Task: estimate the r2SCAN result for TlFe3Te3 (P21/m).
Answer: occupied Te 5s band centre relative to E_F -11.43 eV, n(Te 5p) per atom summed over filled states 4.5 and occupied Te 5p band centre relative to E_F -2.94 eV

Q: What does r2SCAN give for Nb4B3C2 (Cmcm)?
A: The bulk modulus K is 295 GPa.

Task: estimate the r2SCAN result for CaAlGe (Pnma).
Answer: n(Al 3p) per atom summed over filled states 2.2, occupied Al 3p band centre relative to E_F -4.14 eV, n(Ge 4s) per atom summed over filled states 1.5, occupied Ge 4s band centre relative to E_F -8.90 eV, n(Ge 4p) per atom summed over filled states 3.5 and occupied Ge 4p band centre relative to E_F -3.28 eV

Q: What does r2SCAN give for Sr2PdCu4Ge3 (P-4m2)?
A: The formation energy is -0.36 eV/atom.

Q: What does r2SCAN shifted to the HSE06 gap give for La3YCu2O8 (P4mm)?
A: The long-wavelength limit of the optical refractive index n_∞ is 2.26, the optical dielectric constant is 5.10, the n(589 nm) is 2.44, the Δn (long-wavelength limit) is 0.420, the Δn at 589 nm is 0.634 and the E_onset (direct absorption, α = 1/μm) is 3.04 eV.

Task: estimate the HSE06 result for RaNbF6 (C2/m).
Answer: calculated direct gap E_g^dir 2.30 eV

Q: What does r2SCAN give for Ni6GeSb (P4/mmm)?
A: The mean Bader charge on nickel atoms is -0.09 e, the mean Bader charge on germanium atoms is 0.20 e and the mean Bader charge on antimony atoms is 0.35 e.

Task: estimate the r2SCAN result for MgNiRh4Ga2 (P4/mmm).
Answer: saturation magnetization 0.25 T and spin polarization of the density of states at the Fermi level -19 %